Calculated properties

Calculations on an m-HfO₂ (1̄01) slab in vacuum (P21/c, 10 cation layers) (clean surface) with r²SCAN+rVV10 (remark: not checked against measurements) yield an effective coordination number (ECoN) of cation layer 1, counted from the surface (average of the two surfaces) of 5.0, an effective coordination number (ECoN) of cation layer 2, counted from the surface (average of the two surfaces) of 6.8, an effective coordination number (ECoN) of cation layer 3, counted from the surface (average of the two surfaces) of 6.7, an effective coordination number (ECoN) of cation layer 4, counted from the surface (average of the two surfaces) of 6.8 and an effective coordination number (ECoN) of cation layer 5, counted from the surface (average of the two surfaces) of 6.8.

With r²SCAN+rVV10, we obtain for an unsupported (111) nanosheet of 5 cation layers taken from the cubic P4̄3m polymorph of ZrO₂ (at -3% biaxial strain, bare, held to its symmetry) (remark: not checked against measurements; keeps its phase only while its symmetry is held) an effective coordination number CN_eff for cation plane 1, starting from the surface with positive polarization charge of 6.6, an effective coordination number CN_eff for cation plane 2, starting from the surface with positive polarization charge of 7.3, an effective coordination number CN_eff for cation plane 3, starting from the surface with positive polarization charge of 7.3, an effective coordination number CN_eff for cation plane 4, starting from the surface with positive polarization charge of 7.4 and an effective coordination number CN_eff for cation plane 5, starting from the surface with positive polarization charge of 6.7.

Calculations on a free-standing (001) film of 6 cation layers cut from monoclinic (P21/c) Hf0.5Zr0.5O2 (Hf and Zr in alternate planes, with 1 × (O replaced by 2 Cl) on each face per 27 Å² cell) with r²SCAN+rVV10 (remark: not checked against measurements) yield an ECoN in cation layer 1 (numbered from the side with the higher vacuum level) of 5.3, an ECoN in cation layer 2 (numbered from the side with the higher vacuum level) of 6.9, an ECoN in cation layer 3 (numbered from the side with the higher vacuum level) of 6.8, an ECoN in cation layer 4 (numbered from the side with the higher vacuum level) of 6.8, an ECoN in cation layer 5 (numbered from the side with the higher vacuum level) of 7.0 and an ECoN in cation layer 6 (numbered from the side with the higher vacuum level) of 5.5.